Computed values

At the vdW-DF2 level, the (100) surface plane of tungsten phosphide (WP₂) (C2/m) (thickness t = 3.7 Å) (remark: doubtful: it includes the strain energy of another functional's geometry) shows an E_surf of 1.21 J m⁻².
At the GGA-PBE level, the (110) surface of fluorite-type CoSi2 (Fm-3m) (9.4 Å film) (remark: doubtful: it includes the strain energy of another functional's geometry) shows an E_surf of 1.70 J m⁻².
According to r²SCAN, a Cd₃Se₂Te(101̄0) slab (P6₃mc) (thickness t = 7.6 Å) has an E_surf of 0.26 J m⁻².
According to PET-MAD-S 1.6 (machine-learned potential), the (001) surface of tetragonal scheelite BiVO4 (I41/a) (11.6 Å film) has an E_surf of 0.42 J m⁻².
According to r²SCAN, a chalcopyrite CuInS₂(110) slab (thickness t = 5.8 Å) has an E_surf of 0.52 J m⁻².
According to PW91, the (010) surface plane of titanium vanadium silicide (TiVSi₄) (Amm2) (thickness t = 5.2 Å) (remark: doubtful: it includes the strain energy of another functional's geometry) has an E_surf of 1.83 J m⁻².
According to GGA-PBE, an intermetallic PdNi₅(100) slab (C2/m) (thickness t = 6.2 Å) has an E_surf of 2.01 J m⁻².
At the DFT-LDA level, the (110) surface plane of molybdenum ruthenium silicide (MoRuSi) (F4̄3m) (thickness t = 6.1 Å) (remark: doubtful: it includes the strain energy of another functional's geometry) shows an E_surf of 2.90 J m⁻².
At the RPBE level, the (11-20) surface of wurtzite BP (P63mc) (7.9 Å film) (remark: doubtful: it includes the strain energy of another functional's geometry) shows an E_surf of 1.54 J m⁻².
At the GGA-PBEsol level, the (112̄0) surface plane of tantalum tungsten nitride (TaWN₂) (P3m1) (thickness t = 7.6 Å) shows an E_surf of 1.49 J m⁻².
At the GGA-PBEsol level, the (100) surface plane of gold tin telluride (Au₂SnTe₃) (Imm2) (thickness t = 4.6 Å) shows an E_surf of 0.23 J m⁻².
According to PET-MAD-S 1.6 (machine-learned potential), a Nb₂GeSe(100) slab (Imm2) (thickness t = 6.9 Å) has an E_surf of 1.96 J m⁻².
As measured, TiO2 (rutile, P42/mnm) has a mean surface energy of 2.2 J/m² (calorimetry). At the DFT-LDA level, the (10-11) surface of TiO2 (P3221) (3.9 Å film) shows an E_surf of 0.56 J m⁻².
According to MS2, the (110) surface of InN (F-43m) (10.6 Å film) (remark: doubtful: it includes the strain energy of another functional's geometry) has an E_surf of 1.46 J m⁻².
According to GGA-PBE, a Ga₂NP(112̄0) slab (P3m1) (thickness t = 7.1 Å) has an E_surf of 0.30 J m⁻².
At the EAM (force field) level, an intermetallic TiW₂(001) slab (Fmmm) (thickness t = 6.7 Å) shows an E_surf of 2.82 J m⁻².
Experiment gives ZrO2 (tetragonal, P42/nmc) a mean surface energy of 0.9 J/m² (nanostructure, surface enthalpy, nanocrystalline samples, area from XRD crystallite size, oxide melt solution calorimetry). According to GGA-PBE, the (100) surface of ZrO2 (P42/nmc) (5.4 Å film) (remark: doubtful: it includes the strain energy of another functional's geometry) has an E_surf of 1.53 J m⁻².
At the PET-MAD-S 1.6 (machine-learned potential) level, the (001) surface of Nb3CN2 (Immm) (9.4 Å film) shows an E_surf of 1.98 J m⁻².
According to SevenNet-0 (machine-learned potential), the (001) surface of W2C (Pbcn) (5.2 Å film) has an E_surf of 3.90 J m⁻².
When Ag (Fm-3m) is measured, the mean surface energy is 1.14 J/m² (crystal-vapor). According to GGA-PBEsol, an Ag(100) slab (C2/m) (thickness t = 8.8 Å) (remark: doubtful: it includes the strain energy of another functional's geometry) has an E_surf of 1.16 J m⁻².
At the SevenNet-l3i5+D3(BJ) (machine-learned potential) level, a Ba₂PCl(112̄0) slab (R3̄m) (thickness t = 4.6 Å) shows an E_surf of 0.55 J m⁻².
At the r²SCAN level, an ordered Ta₀.₅Nb₀.₅As₀.₅P₀.₅(010) slab (Imm2) (thickness t = 8.5 Å) (remark: doubtful: it includes the strain energy of another functional's geometry) shows an E_surf of 2.68 J m⁻².
At the GGA-PBE level, a TiSiC₂(112̄0) slab (R3m) (thickness t = 8.0 Å) shows an E_surf of 1.91 J m⁻².
At the GGA-PBEsol level, the (11-20) surface of PdAuSn2 (P-3m1) (4.2 Å film) (remark: doubtful: it includes the strain energy of another functional's geometry) shows an E_surf of 0.81 J m⁻².